First-principles data

With r2SCAN, we obtain for a $\mathrm{Br_{N}}$ center in molybdenum mononitride (MoN) [P3m1, trigonal] (sublattice concentration 1/18) a ΔE$_{sub}$ of 6.31 eV.
Calculations on the (010) surface of Rb2ZrCl4Br2 [C2/m] (14.5 Å film) with HSE06 yield a conduction band minimum below the vacuum level of 3.29 eV.
Calculations on Fr$_2$NiCl$_6$ [Fm-3m, cubic] with HSE06 yield an electron effective mass of 1.48 m_e.
Calculations on Sn$_7$Ge$_3$Si$_4$ [P1, triclinic] with PBEsol yield a unit-cell parameter a of 4.242 Å, a cell length b of 4.243 Å and a cell parameter along the c axis of 24.93 Å.